With MS-B86bl, we obtain for a neutral Mo-on-Ni antisite defect in MoNiP$_2$Sr [I-4m2] (calculated in a cell of 25 atoms) a DOS within ~0.4 eV of E$_F$ of 0.535 states/eV per atom.
Calculations on Mn substituting for Nb in NbPd2Al3 [P4/mmm] (1 in 4) with r2SCAN meta-GGA yield a DOS within ~0.4 eV of E$_F$ of 0.351 states/eV per atom, a spin polarization around the Fermi energy of -3.64 %, a M$_{tot}$ per cell of 3.174 Bohr magnetons and a maximum spin magnetic moment on a single atom of 3.688 Bohr magnetons.
With DFT (PBEsol), we obtain for Cd substituting for Pd (next to 10 Pd and 4 Te) in Pd$_{13}$Te$_3$ [Fd-3m] (1/26 substitution) a DOS within ~0.4 eV of E$_F$ of 0.577 states/eV per atom.
Calculations on Cd substituting for Hg in HgGeSe [P3m1] (1 in 9) with HSE06 hybrid DFT yield a DOS within ~0.4 eV of E$_F$ of 0.164 states/eV per atom.
With r2SCAN meta-GGA, we obtain for As$_2$IrLaRh [Cmme] a DOS within ~0.4 eV of E$_F$ of 0.571 states/eV per atom.
With vdW-DF2, we obtain for a neutral Mo-on-Te antisite defect in MoS$_3$TaTe [Imm2] (calculated in a cell of 24 atoms) (remark: doubtful: the cell, or its vacuum, may be too small for this result) a DOS within ~0.4 eV of E$_F$ of 0.319 states/eV per atom.
Calculations on C15 Ni$_2$Yb with HSE06 hybrid DFT yield a DOS within ~0.4 eV of E$_F$ of 0.471 states/eV per atom.
Calculations on Bi substituting for Pt (site 2 of 2) in Pt$_3$Te$_8$V [P-3m1] (1/9 substitution) with r²SCAN+D3(BJ) yield a DOS within ~0.4 eV of E$_F$ of 0.464 states/eV per atom, a spin polarization around the Fermi energy of 38.78 %, a M$_{tot}$ per cell of 5.264 Bohr magnetons and a maximum spin magnetic moment on a single atom of 2.138 Bohr magnetons.
With OFR2, we obtain for Y substituting for Sr in AuSbSe$_3$Sr [P2$_1$/m] (1/4 substitution) a DOS within ~0.4 eV of E$_F$ of 0.167 states/eV per atom.
With DFT (PBEsol), we obtain for Ag substituting for Au in AuMg$_4$Zn$_3$ [R-3m] (1/4 substitution) a DOS within ~0.4 eV of E$_F$ of 0.302 states/eV per atom.
With DFT (PBEsol), we obtain for a neutral P-on-Mo antisite defect in MoP$_2$V [P-3m1] (calculated in a cell of 36 atoms) a DOS within ~0.4 eV of E$_F$ of 0.484 states/eV per atom.
Calculations on O substituting for N in NTi$_2$ [P-3m1] (1/9 substitution) with DFT (PBEsol) yield a DOS within ~0.4 eV of E$_F$ of 0.797 states/eV per atom.
With HSEsol, we obtain for neutral interstitial Cu in C$_5$NbSi$_3$W [P3m1] (calculated in a cell of 40 atoms) (remark: doubtful: the cells may differ in a second way, such as a distortion that only some of them made, so their differences needn't come from the stated change) a DOS within ~0.4 eV of E$_F$ of 0.145 states/eV per atom.
Calculations on the neutral Pt vacancy (site 1 of 3) in Pt$_4$Yb$_3$ [R-3] (calculated in a cell of 28 atoms) with TPSS yield a DOS within ~0.4 eV of E$_F$ of 0.467 states/eV per atom.
Calculations on a neutral S interstitial in CHfSZr [R3m] (calculated in a cell of 28 atoms) with HISS+SOC yield a DOS within ~0.4 eV of E$_F$ of 0.156 states/eV per atom.
Calculations on Au2InSn2Sb [R3m] with DFT (PBEsol) yield a DOS within ~0.4 eV of E$_F$ of 0.410 states/eV per atom.